DFT results

compound  system  method  remark  initial-state part of the O 1s shift (relative to the substrate's own line) [eV]
silanol-terminated SiO2 (α-cristobalite, (101) face) with 4.9 single ≡Si–OH sites per nm²  O atom (in C12H14O3Y; bonded to O and C; one of 2 alike) of the adsorbed product of the step O-Y(MeCp)2* + O3 → O-Y(MeCp)(MeCpO3)* (earlier: Y(MeCp)3 binds at O-H and loses MeCp as MeCpH), adsorbate coverage of 0.61 per nm²  r²SCAN ΔSCF on r²SCAN+rVV10 geometries  its lab check passed, but had no case like this; the product may have lower forms  1.43